[r2SCAN meta-GGA] B2 MgAg (Pm-3m): K0 = 71 GPa [measured: bulk modulus = 66 GPa]
[r2SCAN meta-GGA] Ca-Zn-Pb compound CaZnPb (P3m1, no. 156): K0 = 40 GPa